First-principles data

When beta-gallium oxide (Ga_tet site) is calculated with hybrid DFT (HSE06), the distance from Ga to O (the 3 nearest O) is 1.84 Å, the stretching force constant between Ga and O (the 3 nearest O) is 12.8 eV/Å², the distance from Ga to O (the 4th nearest O) is 1.87 Å and the stretching force constant between Ga and O (the 4th nearest O) is 9.9 eV/Å².
We ran DFT (r2SCAN) on Ga on Al's site in alpha-Al2O3 (space group R-3c) (charge -2, Ga relaxed off the site) and found that its distance from Ga to O (the 3 nearest O among the neighbors of Ga and of its starting site) is 2.11 Å, its stretching force constant between Ga and O (the 3 nearest O among the neighbors of Ga and of its starting site) is 3.8 eV/Å², its distance from Ga to O (the 4th to 6th nearest O among the neighbors of Ga and of its starting site) is 2.50 Å and its stretching force constant between Ga and O (the 4th to 6th nearest O among the neighbors of Ga and of its starting site) is 0.5 eV/Å².